Computed values

* H loss from SiH3CH3* to give SiH2CH3* and H* on the Si-terminated (10-12) facet of TaSi2 already carrying 9.2 Cl adatoms per nm², lateral cell area: 1.53 nm²: harmonic transition-state theory on rev-vdW-DF2 (remark: this method missed its lab check on clean surfaces' barriers; the surface itself rearranges; the layer has a lower arrangement that the search missed; the layer rearranges into a higher form than its reference, and a lower one may exist; may include a further rebuilding of the surface; the layer is metastable) log10 of the forward rate coefficient in s⁻¹ at 200 °C -0.5, log10 of the forward rate coefficient in s⁻¹ at 300 °C 1.3, log10 of the forward rate coefficient in s⁻¹ at 400 °C 2.6
* reaction Rh(acac)(cod)* → Rh(cyclo[CCH2CH2CHCHCH2CH2CH])(acac)* + H* on Rh(211) precovered with 7.9 O per nm², 1.78 nm² cell, acac: acetylacetonate, cod: 1,5-cyclooctadiene: harmonic transition-state theory on rev-vdW-DF2 (remark: this method missed its lab check on clean surfaces' barriers; the surface itself rearranges; may be too fast, as any rise to the separated fragments isn't counted) log10 of the forward rate coefficient in s⁻¹ at 200 °C 3.2, log10 of the forward rate coefficient in s⁻¹ at 300 °C 4.9, log10 of the forward rate coefficient in s⁻¹ at 400 °C 6.0